Calculated properties

B3LYP predicts that Au31TlS16 in R-3m has a formation energy from the elements of -0.28 eV per atom.
r2SCAN meta-GGA predicts that AuZr26P27 in Fm-3m has a shear modulus of 78 GPa and a modulus of elasticity of 197 GPa.
r2SCAN meta-GGA gives a neutral Zn vacancy in PtZn2Al in F-43m (Zn-rich) an E_f of -1.72 eV.
r²SCAN+rVV10 gives Sc2Ge2O7 in P21/m a mass density of 4.43 g/cm³, an energy above the convex hull of competing phases of 104 meV/atom and a cohesive energy of 6.06 eV per atom.